Simulation summary

Hf$_{0.5}$Zr$_{0.5}$O$_2$:(Y,H) in the polar Pca2₁ phase, 6.25% cation-site Y and 3.12% anion-site H (fully relaxed (zero stress), one Hf$_{15}$Zr$_{15}$Y$_2$O$_{62}$H$_2$ SQS realization, single ferroelectric domain, Voigt axes 1 ∥ long lattice vector and 3 ∥ P counted from fluorite) was studied in hybrid DFT (HSE06) (remark: not checked against measurements), where its piezoelectric constant e33 equals -1.22 C/m², its piezoelectric constant e31 equals -1.69 C/m², its piezoelectric constant e32 equals -1.49 C/m², its piezoelectric constant e15 equals -0.26 C/m² and its piezoelectric constant e24 equals 0.54 C/m². Within DFT (r2SCAN), polar orthorhombic (Pca21) Hf$_{0.75}$Zr$_{0.25}$O$_2$ with Sc on 12.5% of the cation sites and compensating vacancies on 3.12% of the O sites (fully relaxed (zero stress), one Hf$_{21}$Zr$_7$Sc$_4$O$_{62}$ SQS realization, single ferroelectric domain, Voigt axes 1 ∥ long lattice vector and 3 ∥ P counted from fluorite) (remark: not checked against measurements; functionals disagree widely) is found to have a piezoelectric constant e33 of -0.59 C/m². Within r2SCAN+rVV10, non-centrosymmetric orthorhombic Pca21 Hf$_{0.5}$Zr$_{0.5}$O$_2$ co-substituted with N on 3.12% of the anion positions and F on 3.12% of the anion positions (fully relaxed (zero stress), one Hf$_{16}$Zr$_{16}$O$_{60}$N$_2$F$_2$ SQS realization, single ferroelectric domain, Voigt axes 1 ∥ long lattice vector and 3 ∥ P counted from fluorite) (remark: not checked against measurements) is found to have a piezoelectric constant e33 of -1.21 C/m², a piezoelectric constant e31 of -1.50 C/m², a piezoelectric constant e32 of -1.51 C/m², a piezoelectric constant e15 of -0.24 C/m² and a piezoelectric constant e24 of 0.62 C/m². polar orthorhombic (Pca21) Hf$_{0.75}$Zr$_{0.25}$O$_2$ with Ca on 3.12% of the cation sites and compensating vacancies on 1.56% of the O sites (fully relaxed (zero stress), one Hf$_{23}$Zr$_8$CaO$_{63}$ SQS realization, single ferroelectric domain, Voigt axes 1 ∥ long lattice vector and 3 ∥ P counted from fluorite) was studied in DFT-LDA (remark: not checked against measurements), where its piezoelectric constant e33 equals -1.44 C/m², its piezoelectric constant e31 equals -0.97 C/m², its piezoelectric constant e32 equals -1.43 C/m², its piezoelectric constant e15 equals -0.12 C/m² and its piezoelectric constant e24 equals 0.69 C/m². Within DFT (PBEsol), polar orthorhombic (Pca21) ZrO$_2$ with Ca on 3.12% of the cation sites and W on 3.12% of the cation sites (fully relaxed (zero stress), one Zr$_{30}$CaWO$_{64}$ SQS realization, single ferroelectric domain, Voigt axes 1 ∥ long lattice vector and 3 ∥ P counted from fluorite) (remark: not checked against measurements) is found to have a piezoelectric constant e33 of -1.61 C/m², a piezoelectric constant e31 of -1.91 C/m², a piezoelectric constant e32 of -1.82 C/m², a piezoelectric constant e15 of -0.28 C/m² and a piezoelectric constant e24 of 0.78 C/m². hexagonal wurtzite Al$_{0.67}$Sc$_{0.33}$N with a cation-site Hf fraction of 8.33% and an anion-site C fraction of 8.33% (zero stress, single Al$_{28}$Sc$_{16}$Hf$_4$C$_4$N$_{44}$ SQS, monodomain state) was studied in DFT (r2SCAN) (remark: not checked against measurements), where its piezoelectric constant e33 equals 2.92 C/m², its piezoelectric constant e31 equals -0.75 C/m², its piezoelectric constant e15 equals -0.17 C/m² and its piezoelectric constant e31,f of a clamped film equals -2.82 C/m². Within r2SCAN+rVV10, polar orthorhombic (Pca21) HfO$_2$ with Si on 3.12% of the cation sites and Ce on 3.12% of the cation sites (fully relaxed (zero stress), one Hf$_{30}$SiCeO$_{64}$ SQS realization, single ferroelectric domain, Voigt axes 1 ∥ long lattice vector and 3 ∥ P counted from fluorite) (remark: not checked against measurements) is found to have a piezoelectric constant e33 of -1.56 C/m², a piezoelectric constant e31 of -1.92 C/m², a piezoelectric constant e32 of -1.51 C/m², a piezoelectric constant e15 of -0.34 C/m² and a piezoelectric constant e24 of 0.73 C/m². Within DFT (r2SCAN), polar orthorhombic (Pca21) HfO$_2$ with Ba on 6.25% of the cation sites and W on 6.25% of the cation sites (fully relaxed (zero stress), one Hf$_{28}$Ba$_2$W$_2$O$_{64}$ SQS realization, single ferroelectric domain, Voigt axes 1 ∥ long lattice vector and 3 ∥ P counted from fluorite) (remark: not checked against measurements) is found to have a piezoelectric constant e33 of -2.05 C/m², a piezoelectric constant e31 of -3.60 C/m², a piezoelectric constant e32 of -1.89 C/m², a piezoelectric constant e15 of -0.56 C/m² and a piezoelectric constant e24 of 0.52 C/m².